Compound	Symmetry	Functional	Volume per atom [Å3/atom]
Cd3SnSe2Te2	P4mm	r2SCAN	26.7
Ga3AlBN5	R3m	r2SCAN	10.2